Simulation summary

[r²SCAN+rVV10] Li2Na2P2Sr (R-3m), neutral P monovacancy (V_P), relative to the pure elements, supercell of 49 atoms: formation energy = 4.2 eV